## dichromium pentoxide in C2/m
r²SCAN+U results
formation energy: -1.7 eV per atom

## ZrGeTe3 in Fdd2
r²SCAN+rVV10 results
formation energy: -0.6 eV per atom

## Cs2SbICl5 in P4/mmm
HSEsol results
formation energy: -1.4 eV per atom

## La3Ru7 in P321
r2SCAN results
formation energy: -0.1 eV per atom

## NiAlBO4 in Pnma
HSE06 results
formation energy: -2.5 eV per atom

## YRu3P4 in P-1, spin polarisation off
r²SCAN+rVV10 results
formation energy: -0.9 eV per atom

## NaAtF6 in R-3
r2SCAN results
formation energy: -2.2 eV per atom

## LiZnP in F-43m
LAK results
formation energy: -0.7 eV per atom